OFR2 predicts that a neutral Zr vacancy defect in cubic ScZrRu2 (Fm-3m, no. 225) (supercell size: 32 atoms) has a DOS near E_F (about ±0.4 eV) of 0.714 states/eV per atom.